We ran HSE06 on an O_{i}-H_{i} pair in β-Si3N4 [P63/m, #176] (charge 0, spin 1/2, about C1 symmetry, nucleus: Si with 4 N at 1.72 to 1.74 Å, 3.04 Å from the atom with the most spin) (remark: this charge is never the stable one; the isotropic part lacks core polarization) and found that its isotropic ²⁹Si hyperfine coupling a is 2.22 MHz and its axial ²⁹Si hyperfine coupling b (A∥ = a + 2b) is -0.41 MHz. When γ-MoNi3 (cell chosen so that a < b) is calculated with r²SCAN + SOC (remark: not checked against measurements), the ballistic conductance per area (across the (001) plane) is 0.387 ×10¹⁵ S/m², the ballistic conductance per area (across the (100) plane) is 0.458 ×10¹⁵ S/m², the ballistic conductance per area (across the (010) plane) is 1.17 ×10¹⁵ S/m², the ballistic conductance per area (across the (110) plane) is 0.809 ×10¹⁵ S/m², the ballistic conductance per area (across the (101) plane) is 0.451 ×10¹⁵ S/m² and the ballistic conductance per area (across the (011) plane) is 0.811 ×10¹⁵ S/m². We ran r2SCAN on an O atom (bonded to 2 In and 2 Ga; 3.45 Å from the defect) at an O vacancy (charge +2; the missing O was bonded to 3 In and 1 Zn; nearest metals In at 2.2 Å, In at 2.4 Å, Zn at 2.5 Å, In at 2.5 Å and Zn at 3.1 Å) in amorphous InGaZnO4 (remark: not checked against measurements; a learned potential made the glass; without the cell's charged background, about 0.2 eV higher per unit of positive charge; with the core hole its sign may differ) and found that its initial-state O 1s binding-energy shift (relative to its element's mean in the defect-free film) is 0.28 eV and its initial-state O 1s binding-energy shift (relative to the same atom without the defect) is 0.16 eV. When the reaction CH3NHC* → CH2NHC* + H* on Ir(111) is calculated with rev-vdW-DF2 (remark: not checked against measurements), the reaction energy (each species adsorbed separately) is 0.36 eV. When a surface Si atom (bonded to 3 O, and to N of the adsorbate; 1.4 Å below the adsorbate-free surface's top heavy atom) beside reacted Ta(NMe2)5 (split into C8H24N4Ta (on O) and C2H6N (on Si)) on dried amorphous SiO2 substrate with exposed, strained silicon sites and 1.4 × 10¹⁴ free OH groups per cm² (surface concentration Γ = 0.69 nm⁻²) is calculated with HSE06 ΔSCF on r²SCAN+rVV10 geometries (remark: its lab check passed, but had no case like this; one small patch, and a learned potential made the glass; the surface is metastable, as it has a lower form; other products may be lower), the core-level Si 2p3/2 binding energy (from the vacuum level of the adsorbate-free surface, calibrated to one measured line) is 108.34 eV and the core-level Si 2p3/2 binding-energy shift (relative to the substrate's own line) is -0.52 eV. When Si nitride Si-N bond cleavage by OH⁻ (Si(NH2)2(OH)-NHSiH3 cluster, aqueous phase) (plus 3 explicit H2O, etchant conc. 1 M, proceeding associatively) is calculated with ωB97M-V/C-PCM//B3LYP-D4 (remark: this method missed its lab check; the change with temperature is unreliable; ωB97M-V's Si-N barriers are far below those from measured etch rates), the log10 of the Eyring rate per bond in s⁻¹ (80 °C, 1 mol/L of etchant) is 2.0. When a free-standing 0.62 nm thick (111) film of NiSi2 [Fm-3m] (6 atomic layers, both faces Si-terminated and cut 0.78 Å above the next Ni layer, with 8 N atoms/nm² adsorbed in an ordered layer on the top face) is calculated with RPBE on rescaled r²SCAN geometries (remark: this method missed its lab check on elements' work functions), the work function (mean of the top and bottom faces) is 5.51 eV. When MoO2(HCl)(NH) bound to the (001) face of β-Mo2N terminated by both molybdenum and nitrogen is calculated with optB88-vdW//rev-vdW-DF2 (remark: the same calculation in rev-vdW-DF2 missed its lab check; some starts fell apart, so it may be short-lived), the formation energy (against Mo(s), HCl(g), NH3(g), H2O(g) and H2(g)) is -3.13 eV. When interstitial O in wurtzite GaN [P63mc] (charge -2, no free-carrier scattering, averaged over directions) is calculated with r²SCAN + T-matrix and Boltzmann transport (remark: this method missed its lab check on dopants that give free carriers; the defect's scattering is probably a little low), the threshold defect concentration (lowering the lattice thermal conductivity at 300 K by 10%) is 4.7e+18 cm⁻³ and the threshold defect concentration (lowering the lattice thermal conductivity at 300 K by 50%) is 5.9e+19 cm⁻³. We ran r2SCAN on a Si_{Zr}-C_{O} pair in baddeleyite (ZrO2) (charge +4, at a 3-fold site of O, C1 symmetry, atom: the defect's Si, with 4 O and 1 C as neighbours) and found that its on-site force constant (stiffest axis, with all other atoms held) is 43.3 eV/Å², its on-site force constant (middle axis, with all other atoms held) is 30.0 eV/Å² and its on-site force constant (softest axis, with all other atoms held) is 22.3 eV/Å². We ran ωB97M-V/C-PCM//B3LYP-D4 on the process H2O2 + GeH(OH)(SiH3)2 → H2O + GeH(OH)(SiH3)(OSiH3) in the aqueous phase (undissociated species, c = 1 mol/L, pure H2O as implicit solvent only) (remark: checked against only a few measurements) and found that its Gibbs energy of reaction at 25 °C is -446.5 kJ/mol. We ran r2SCAN on an extra Mo atom in silicon-rich hydrogenated amorphous silicon nitride (SiN:H) with 13% H (Fermi level at mid-gap) (remark: not checked against measurements; the glass is a bond-switching model; no lower charge was tried) and found that its most stable charge state is 0.00 e.